{"compound": "InSb2O4Br", "space_group": "P4/mmm", "system": "point defect I_{Br}, 1-in-4 replacement", "method": "SOGGA", "remark": "doubtful: it includes the strain energy of another functional's geometry", "substitution energy [eV]": 0.56}
{"compound": "cesium calcium selenide Cs2CaSe2", "space_group": "C2/c", "system": "neutral point defect O_{i}, 30-atom supercell", "method": "hybrid DFT (HSE06)", "computed widest gap near the Fermi level [eV]": 3.201, "computed gap between filled and empty levels [eV]": 3.201}
{"compound": "cesium rubidium gold phosphide CsRbAuP", "space_group": "Ama2", "system": "(010) surface plane, film 11.4 angstroms in thickness", "method": "HLE16", "work function [eV]": 2.08}
{"compound": "intermetallic Mg3Ga", "space_group": "P-6m2", "method": "hybrid DFT (HSE06)", "remark": "doubtful", "density of states within about 0.4 eV of the Fermi level [states/eV per atom]": 0.357}